Computed values

Calculations on Cs3Dy2YTe6 (cesium dysprosium yttrium telluride) in C2/m, #12 with r2SCAN+rVV10 yield an electron mass (along b) of 0.41 m_e, an electron mass (along a) of 0.41 m_e and an electron mass (normal to the ab plane) of 0.59 m_e.
Calculations on C7H14N4O5S in P1 with r2SCAN+rVV10 yield an electron mass (along b) of 1.5 m_e and an electron mass (along a) of 3.9 m_e.
Calculations on K3Pr2AcS6 (potassium praseodymium actinium sulfide) in C2/m, #12 with r2SCAN+rVV10 yield an electron mass (along b) of 0.53 m_e, an electron mass (at 9° from the normal to the bc plane) of 0.56 m_e and an electron mass (at 9° from c) of 0.71 m_e.
With r2SCAN+rVV10, we obtain for MnC6N2H4Br2 in P21 an electron mass (at 11° from the normal to the bc plane) of 3.1 m_e, an electron mass (at 11° from c) of 5.0 m_e and an electron mass (along b) of 26 m_e.
Calculations on Cs2Al(NO3)5 in P3121 with DFT-r2SCAN yield an electron mass (along c) of 4.8 m_e.
Calculations on BiMg2O2(PO4) in Pnma, #62 with DFT-r2SCAN yield an electron mass (along b) of 0.48 m_e, an electron mass (along c) of 0.94 m_e and an electron mass (along a) of 47 m_e.
With r2SCAN+rVV10, we obtain for CsTlBr4 in P212121 an electron mass (along b) of 0.62 m_e, an electron mass (along a) of 0.84 m_e and an electron mass (along c) of 0.99 m_e.
With r2SCAN+rVV10, we obtain for Sr4BiS2 (strontium bismuth sulfide) in Cmcm, #63 an electron mass (along a) of 0.23 m_e, an electron mass (along b) of 0.40 m_e and an electron mass (along c) of 0.85 m_e.